First-principles data

Compound	Symmetry	Case	Functional	Remark	Ionization energy [eV]	experiment
rocksalt silver chloride (001) surface	Fm-3m	14.0 Å thin film	r2SCAN meta-GGA	-	5.72	AgCl (Fm-3m): ionisation energy = 7.55 eV (UPS)
scheelite-type PWO (001) surface	I41/a	9.0 Å thin film	PBE0@PBE	-	8.14	-
beta-gallium(III) oxide (100) surface	-	18.2 Å thin film	DFT-LDA	-	7.48	-
orthorhombic titanium dioxide (010) surface	Pnma	7.5 Å thin film	DFT (PBE)	-	7.70	TiO2 (anatase, I41/amd): ionisation energy = 7.3 eV (valence band maximum relative to vacuum)
rhombohedral InAlSb2 (11-20) surface	R3m	9.1 Å thin film	DFT-LDA	-	4.82	-
LaSi2TaO8	I-4m2	(100) surface, 6.9 Å film	DFT (PBEsol)	-	7.25	-
Bi3SbSeTe5	Pm	sheet, 2 layers	PBE+D3	doubtful	4.04	-
rhombohedral BiSbTe3	R-3m	atomically thin sheet, 2 monolayers	optB88-vdW	-	5.11	-